Computed values

Crystal & Space group & System & Functional & Result \\
\hline
Au$_2$BrI & No. 113 & - & rVV10 & min. optical phonon freq. at Γ (imag. as negative) 20.79 cm⁻¹ \\
SrS2 & Immm & - & r2SCAN & min. optical phonon freq. at Γ (imag. as negative) 116.7 cm⁻¹ \\
Pd$_5$YTe & No. 123 & - & PBEsol & min. optical phonon freq. at Γ (imag. as negative) 98.73 cm⁻¹; e-ph resistivity at 300 K (I ∥ ab) 46.01 μΩ-cm; ρ$_{ph}$(300 K) along c 35.36 μΩ-cm; total EPC strength λ 0.271; electronic MFP λ$_e$ (T = 300 K) 6.951 nm \\
Co$_3$V$_2$ & No. 139 & at a pressure of 8 GPa & SevenNet-l3i5 (machine-learned potential) & min. optical phonon freq. at Γ (imag. as negative) 114.9 cm⁻¹ \\